Calculated properties

compound, space group, functional, atomic volume [A^3/atom]
GaIn5P2Sb4, "Cm, no. 8", PET-MAD-S 1.6+D3(BJ) (machine-learned potential), 30.2